Calculations on hexagonal SiC (4H, P6₃mc) with 3.0×10²¹ Te atoms/cm³ occupying 6.25% of the Si positions (r2SCAN cell dimensions of the dopant-free crystal, periodic neutral dopants, k site 4-fold coordinated by C, local point group m, spin-orbit effects excluded) with HSE06 on r2SCAN geometries (remark: not checked against measurements; its carriers are neither clearly free nor bound) yield a computed mean energy of the in-gap dopant band (minority spin, VBM = 0) of 2.37 eV, a computed minority-spin in-gap impurity band minimum (energy above the VBM) of 1.37 eV, a computed top of the minority-spin in-gap impurity band relative to the VBM of 2.89 eV, an occupancy of the minority-spin in-gap impurity band of 88 %, a degree of localisation on Te of the minority-spin impurity band in the gap of 35 % and a percentage of the dopant-induced minority-spin band in the gap residing on the atoms next to tellurium of 34 %.

Calculations on F-43m SiGe with [N_Si] = 1.5×10²¹ cm⁻³ (6.25% of Si sites) (long-range-ordered alloy, regularly spaced neutral dopants, constrained to the pristine r2SCAN cell, no SO coupling) with LAK on r2SCAN geometries (remark: not checked against measurements) yield a computed mean energy of the in-gap dopant band (minority spin, VBM = 0) of 0.82 eV, a computed minority-spin in-gap impurity band minimum (energy above the VBM) of 0.30 eV, a computed top of the minority-spin in-gap impurity band relative to the VBM of 1.00 eV, an occupancy of the minority-spin in-gap impurity band of 32 %, a degree of localisation on N of the minority-spin impurity band in the gap of 13 % and a percentage of the dopant-induced minority-spin band in the gap residing on the atoms next to nitrogen of 39 %.

With LAK on r2SCAN geometries, we obtain for Bi-doped SnO2 (P42/mnm, 6.25% of Sn sites substituted, 1.7×10²¹ cm⁻³) (periodic dopants in charge state q = 0, undoped lattice parameters from r2SCAN, w/o SOC) (remark: not checked against measurements; its carriers are neither clearly free nor bound) a computed mean energy of the in-gap dopant band (minority spin, VBM = 0) of 2.15 eV, a computed minority-spin in-gap impurity band minimum (energy above the VBM) of 1.48 eV, a computed top of the minority-spin in-gap impurity band relative to the VBM of 2.33 eV, an occupancy of the minority-spin in-gap impurity band of 1 %, a degree of localisation on Bi of the minority-spin impurity band in the gap of 31 % and a percentage of the dopant-induced minority-spin band in the gap residing on the atoms next to bismuth of 45 %.

Calculations on hexagonal SiC (4H, P6₃mc) with 1.3×10²¹ In atoms/cm³ occupying 2.78% of the Si positions (ordered neutral h-site dopants, 4 C neighbors, undoped-host lattice (r2SCAN), site sym. 3m, w/o SOC) with TASK on r2SCAN geometries (remark: not checked against measurements; another form is close in energy, and other methods may prefer it; its carriers are neither clearly free nor bound; the valence band edge is ill-defined) yield a computed mean energy of the in-gap dopant band (minority spin, VBM = 0) of 0.20 eV, a computed minority-spin in-gap impurity band minimum (energy above the VBM) of -0.08 eV, a computed top of the minority-spin in-gap impurity band relative to the VBM of 0.40 eV, an occupancy of the minority-spin in-gap impurity band of 27 %, a degree of localisation on In of the minority-spin impurity band in the gap of 14 % and a percentage of the dopant-induced minority-spin band in the gap residing on the atoms next to indium of 34 %.

Calculations on diamond (Fd-3m) with N on 1.56% of the C sites (2.8×10²¹ cm⁻³) (periodic array of neutral dopants, at the undoped r2SCAN lattice, site symmetry 3m, no spin-orbit coupling) with HSE06 on r2SCAN geometries (remark: not checked against measurements) yield a computed mean energy of the in-gap dopant band (minority spin, VBM = 0) of 5.01 eV, a computed minority-spin in-gap impurity band minimum (energy above the VBM) of 4.44 eV, a computed top of the minority-spin in-gap impurity band relative to the VBM of 5.29 eV, an occupancy of the minority-spin in-gap impurity band of 0.0 %, a degree of localisation on N of the minority-spin impurity band in the gap of 19 % and a percentage of the dopant-induced minority-spin band in the gap residing on the atoms next to nitrogen of 43 %.

With TASK on r2SCAN+rVV10 geometries, we obtain for 2H-MoSe2 (P63/mmc) with N on 1.56% of the Se sites (5.0×10²⁰ cm⁻³) (bulk layered crystal, periodic array of neutral dopants, at the undoped r2SCAN+rVV10 lattice, no spin-orbit coupling) (remark: not checked against measurements; its carriers are neither clearly free nor bound; the valence band edge is ill-defined) a computed mean energy of the in-gap dopant band (minority spin, VBM = 0) of 0.16 eV, a computed minority-spin in-gap impurity band minimum (energy above the VBM) of 0.11 eV, a computed top of the minority-spin in-gap impurity band relative to the VBM of 0.25 eV, an occupancy of the minority-spin in-gap impurity band of 9 %, a degree of localisation on N of the minority-spin impurity band in the gap of 11 % and a percentage of the dopant-induced minority-spin band in the gap residing on the atoms next to nitrogen of 15 %.

Calculations on cubic SiC (3C, F-43m) with 3.12% of the silicon atoms replaced by indium (1.5×10²¹ cm⁻³) (periodic dopants in charge state q = 0, undoped lattice parameters from r2SCAN, w/o SOC) with LAK on r2SCAN geometries (remark: not checked against measurements; its carriers are neither clearly free nor bound; the valence band edge is ill-defined) yield a computed mean energy of the in-gap dopant band (minority spin, VBM = 0) of 0.16 eV, a computed minority-spin in-gap impurity band minimum (energy above the VBM) of 0.03 eV, a computed top of the minority-spin in-gap impurity band relative to the VBM of 0.30 eV, an occupancy of the minority-spin in-gap impurity band of 54 %, a degree of localisation on In of the minority-spin impurity band in the gap of 13 % and a percentage of the dopant-induced minority-spin band in the gap residing on the atoms next to indium of 30 %.

With LAK on r2SCAN geometries, we obtain for Si (Fd-3m) with N on 1.85% of the Si sites (9.2×10²⁰ cm⁻³) (periodic array of neutral dopants, at the undoped r2SCAN lattice, site symmetry 3m, no spin-orbit coupling) (remark: not checked against measurements; another form is close in energy, and other methods may prefer it) a computed mean energy of the in-gap dopant band (minority spin, VBM = 0) of 1.08 eV, a computed minority-spin in-gap impurity band minimum (energy above the VBM) of 0.44 eV, a computed top of the minority-spin in-gap impurity band relative to the VBM of 1.39 eV, an occupancy of the minority-spin in-gap impurity band of 0.0 %, a degree of localisation on N of the minority-spin impurity band in the gap of 13 % and a percentage of the dopant-induced minority-spin band in the gap residing on the atoms next to nitrogen of 35 %.

With TASK on r2SCAN geometries, we obtain for SiGe (F-43m) with N on 0.926% of the Si sites (2.2×10²⁰ cm⁻³) (ordered alloy, periodic array of neutral dopants, at the undoped r2SCAN lattice, no spin-orbit coupling) (remark: not checked against measurements) a computed mean energy of the in-gap dopant band (minority spin, VBM = 0) of 0.76 eV, a computed minority-spin in-gap impurity band minimum (energy above the VBM) of 0.59 eV, a computed top of the minority-spin in-gap impurity band relative to the VBM of 0.81 eV, an occupancy of the minority-spin in-gap impurity band of 4 %, a degree of localisation on N of the minority-spin impurity band in the gap of 13 % and a percentage of the dopant-induced minority-spin band in the gap residing on the atoms next to nitrogen of 36 %.

Calculations on GaN (P63mc) with Zn on 2.78% of the Ga sites (1.2×10²¹ cm⁻³) (periodic array of neutral dopants, at the undoped r2SCAN lattice, no spin-orbit coupling) with HSE06 on r2SCAN geometries (remark: not checked against measurements; its carriers are neither clearly free nor bound; the valence band edge is ill-defined) yield a computed mean energy of the in-gap dopant band (minority spin, VBM = 0) of 0.21 eV, a computed minority-spin in-gap impurity band minimum (energy above the VBM) of 0.17 eV, a computed top of the minority-spin in-gap impurity band relative to the VBM of 0.37 eV, an occupancy of the minority-spin in-gap impurity band of 25 %, a degree of localisation on Zn of the minority-spin impurity band in the gap of 8 % and a percentage of the dopant-induced minority-spin band in the gap residing on the atoms next to zinc of 37 %.

With TASK on r2SCAN+rVV10 geometries, we obtain for MoSe2 (2H polytype, P63/mmc) containing 6.7×10²⁰ N atoms per cm³ on 2.08% of its Se lattice sites (bulk layered compound, periodic impurities in the neutral charge state, lattice vectors from r2SCAN+rVV10 before doping, SOC off) (remark: not checked against measurements; its carriers are neither clearly free nor bound; the valence band edge is ill-defined) a computed mean energy of the in-gap dopant band (minority spin, VBM = 0) of 0.12 eV, a computed minority-spin in-gap impurity band minimum (energy above the VBM) of 0.02 eV, a computed top of the minority-spin in-gap impurity band relative to the VBM of 0.27 eV, an occupancy of the minority-spin in-gap impurity band of 20 %, a degree of localisation on N of the minority-spin impurity band in the gap of 12 % and a percentage of the dopant-induced minority-spin band in the gap residing on the atoms next to nitrogen of 17 %.

With TASK on r2SCAN geometries, we obtain for cubic SiC (3C, F-43m) with 3.12% of the silicon atoms replaced by nitrogen (1.5×10²¹ cm⁻³) (ordered doping, neutral 3m-symmetry centers, lattice parameters constrained to undoped r2SCAN values, excluding spin-orbit coupling) (remark: not checked against measurements; the valence band edge is ill-defined) a computed mean energy of the in-gap dopant band (minority spin, VBM = 0) of 0.40 eV, a computed minority-spin in-gap impurity band minimum (energy above the VBM) of 0.08 eV, a computed top of the minority-spin in-gap impurity band relative to the VBM of 0.62 eV, an occupancy of the minority-spin in-gap impurity band of 100 %, a degree of localisation on N of the minority-spin impurity band in the gap of 20 % and a percentage of the dopant-induced minority-spin band in the gap residing on the atoms next to nitrogen of 26 %.

Calculations on hexagonal SiC (4H, P6₃mc) with 1.3×10²¹ B atoms/cm³ occupying 2.78% of the C positions (neutral dopant in a periodic supercell, quasi-cubic site with 4 Si neighbors, undoped r2SCAN lattice parameters, 3m site symmetry, without SOC) with TASK on r2SCAN geometries (remark: not checked against measurements; another form is close in energy, and other methods may prefer it; its carriers are neither clearly free nor bound; the valence band edge is ill-defined) yield a computed mean energy of the in-gap dopant band (minority spin, VBM = 0) of 0.26 eV, a computed minority-spin in-gap impurity band minimum (energy above the VBM) of -0.11 eV, a computed top of the minority-spin in-gap impurity band relative to the VBM of 0.49 eV, an occupancy of the minority-spin in-gap impurity band of 34 %, a degree of localisation on B of the minority-spin impurity band in the gap of 20 % and a percentage of the dopant-induced minority-spin band in the gap residing on the atoms next to boron of 19 %.

With TASK on r2SCAN geometries, we obtain for hexagonal SiC (4H, P6₃mc) with 3.0×10²¹ In atoms/cm³ occupying 6.25% of the Si positions (ordered neutral h-site dopants, 4 C neighbors, undoped-host lattice (r2SCAN), site sym. 3m, w/o SOC) (remark: not checked against measurements; another form is close in energy, and other methods may prefer it; its carriers are neither clearly free nor bound; the valence band edge is ill-defined) a computed mean energy of the in-gap dopant band (minority spin, VBM = 0) of 0.35 eV, a computed minority-spin in-gap impurity band minimum (energy above the VBM) of -0.29 eV, a computed top of the minority-spin in-gap impurity band relative to the VBM of 0.79 eV, an occupancy of the minority-spin in-gap impurity band of 39 %, a degree of localisation on In of the minority-spin impurity band in the gap of 20 % and a percentage of the dopant-induced minority-spin band in the gap residing on the atoms next to indium of 53 %.